At the detailed balance with unit sticking on r2SCAN+rVV10//rev-vdW-DF2 level, Ni(CO)₄/NiAl(110) with mixed Al/Ni termination (remark: the same calculation in rev-vdW-DF2 missed its lab check on binding energies) shows a log10 of the desorption rate constant in s⁻¹ (200 °C) of 9.1, a log10 of the desorption rate constant in s⁻¹ (300 °C) of 10.4 and a log10 of the desorption rate constant in s⁻¹ (400 °C) of 11.3.
According to detailed balance with unit sticking on optB88-vdW//rev-vdW-DF2, cyclo[C(C(CH2)(CH3))CHCHC(CH3)CHCH] adsorbed on Ru(0001) (remark: the same calculation in rev-vdW-DF2 missed its lab check on binding energies) has a log10 of the desorption rate constant in s⁻¹ (200 °C) of -18.8, a log10 of the desorption rate constant in s⁻¹ (300 °C) of -11.9 and a log10 of the desorption rate constant in s⁻¹ (400 °C) of -7.2.
At the detailed balance with unit sticking on r2SCAN+rVV10//rev-vdW-DF2 level, AlCl₃ adsorbed on the Al-terminated (110) surface of γ-TiAl (remark: the same calculation in rev-vdW-DF2 missed its lab check on binding energies; the slab's lower magnetic state isn't used) shows a log10 of the desorption rate constant in s⁻¹ (200 °C) of -5.4, a log10 of the desorption rate constant in s⁻¹ (300 °C) of -1.6 and a log10 of the desorption rate constant in s⁻¹ (400 °C) of 1.0.
At the detailed balance with unit sticking on r2SCAN+rVV10//rev-vdW-DF2 level, SiClI₃ adsorbate on NiSi₂(111), Si-terminated (remark: the same calculation in rev-vdW-DF2 missed its lab check on binding energies) shows a log10 of the desorption rate constant in s⁻¹ (200 °C) of 10.6, a log10 of the desorption rate constant in s⁻¹ (300 °C) of 11.7 and a log10 of the desorption rate constant in s⁻¹ (400 °C) of 12.4.
At the detailed balance with unit sticking on rev-vdW-DF2 level, C₆H₆ on CsCl-structured RuSi(110), mixed Ru/Si termination (remark: this method missed its lab check on binding energies) shows a log10 of the desorption rate constant in s⁻¹ (200 °C) of 9.3, a log10 of the desorption rate constant in s⁻¹ (300 °C) of 10.6 and a log10 of the desorption rate constant in s⁻¹ (400 °C) of 11.4.
At the detailed balance with unit sticking on rev-vdW-DF2 level, MoOBr adsorbed on Mo(110) (remark: this method missed its lab check on binding energies) shows a log10 of the desorption rate constant in s⁻¹ (200 °C) of -45.5, a log10 of the desorption rate constant in s⁻¹ (300 °C) of -34.3 and a log10 of the desorption rate constant in s⁻¹ (400 °C) of -26.5.
According to detailed balance with unit sticking on r2SCAN+rVV10//rev-vdW-DF2, the TiBr₃ adsorbate on the Si termination of TiSi(210) (axis convention b < c < a) (remark: the same calculation in rev-vdW-DF2 missed its lab check on binding energies) has a log10 of the desorption rate constant in s⁻¹ (200 °C) of -16.0, a log10 of the desorption rate constant in s⁻¹ (300 °C) of -10.2 and a log10 of the desorption rate constant in s⁻¹ (400 °C) of -6.1.
According to detailed balance with unit sticking on rev-vdW-DF2, CH3C(CH2)NH2 adsorbed on Si-terminated CoSi2(111) (remark: this method missed its lab check on binding energies) has a log10 of the desorption rate constant in s⁻¹ (200 °C) of 5.5, a log10 of the desorption rate constant in s⁻¹ (300 °C) of 7.5 and a log10 of the desorption rate constant in s⁻¹ (400 °C) of 8.8.
According to detailed balance with unit sticking on optB88-vdW//rev-vdW-DF2, HCHO(ads) on the mixed Mo–Si termination of tetragonal MoSi₂(110) (remark: the same calculation in rev-vdW-DF2 missed its lab check on binding energies) has a log10 of the desorption rate constant in s⁻¹ (200 °C) of -1.8, a log10 of the desorption rate constant in s⁻¹ (300 °C) of 1.6 and a log10 of the desorption rate constant in s⁻¹ (400 °C) of 3.9.
At the detailed balance with unit sticking on rev-vdW-DF2 level, the AlH₂(Me-amd) fragment at the Al/Rh-terminated RhAl (110) surface (Me-amd: N,N'-dimethylacetamidinate) (remark: this method missed its lab check on binding energies) shows a log10 of the desorption rate constant in s⁻¹ (200 °C) of -18.1, a log10 of the desorption rate constant in s⁻¹ (300 °C) of -11.9 and a log10 of the desorption rate constant in s⁻¹ (400 °C) of -7.6.
According to detailed balance with unit sticking on r2SCAN+rVV10//rev-vdW-DF2, Al(N(CH₃)₂)(CH₃)₂ adsorbed at the (110) face of Al₃Ti with Al termination (remark: the same calculation in rev-vdW-DF2 missed its lab check on binding energies; some starts fell apart, so it may be short-lived) has a log10 of the desorption rate constant in s⁻¹ (200 °C) of 0.1, a log10 of the desorption rate constant in s⁻¹ (300 °C) of 3.5 and a log10 of the desorption rate constant in s⁻¹ (400 °C) of 5.8.
At the detailed balance with unit sticking on optB88-vdW//rev-vdW-DF2 level, PtO₂* on Pt(111) (remark: the same calculation in rev-vdW-DF2 missed its lab check on binding energies) shows a log10 of the desorption rate constant in s⁻¹ (200 °C) of -13.7, a log10 of the desorption rate constant in s⁻¹ (300 °C) of -8.4 and a log10 of the desorption rate constant in s⁻¹ (400 °C) of -4.6.
According to detailed balance with unit sticking on r2SCAN+rVV10//rev-vdW-DF2, CH₃C(O)NCH₂* on Rh(111) (remark: the same calculation in rev-vdW-DF2 missed its lab check on binding energies; the slab's lower magnetic state isn't used) has a log10 of the desorption rate constant in s⁻¹ (200 °C) of -10.6, a log10 of the desorption rate constant in s⁻¹ (300 °C) of -5.5 and a log10 of the desorption rate constant in s⁻¹ (400 °C) of -1.8.
At the detailed balance with unit sticking on optB88-vdW//rev-vdW-DF2 level, single-atom I adsorbate on the Ir(111) facet (remark: the same calculation in rev-vdW-DF2 missed its lab check on binding energies) shows a log10 of the desorption rate constant in s⁻¹ (200 °C) of -17.5, a log10 of the desorption rate constant in s⁻¹ (300 °C) of -12.0 and a log10 of the desorption rate constant in s⁻¹ (400 °C) of -8.1.
At the detailed balance with unit sticking on r2SCAN+rVV10//rev-vdW-DF2 level, HN(CH3)2 adsorbed on Co/Si-terminated CoSi(100) (remark: the same calculation in rev-vdW-DF2 missed its lab check on binding energies; the slab's lower magnetic state isn't used) shows a log10 of the desorption rate constant in s⁻¹ (200 °C) of 0.7, a log10 of the desorption rate constant in s⁻¹ (300 °C) of 3.5 and a log10 of the desorption rate constant in s⁻¹ (400 °C) of 5.5.
At the detailed balance with unit sticking on r2SCAN+rVV10//rev-vdW-DF2 level, the HCHO adsorbate on the Si termination of HfSi(210) (axis convention b < c < a) (remark: the same calculation in rev-vdW-DF2 missed its lab check on binding energies) shows a log10 of the desorption rate constant in s⁻¹ (200 °C) of -4.3, a log10 of the desorption rate constant in s⁻¹ (300 °C) of -0.6 and a log10 of the desorption rate constant in s⁻¹ (400 °C) of 2.0.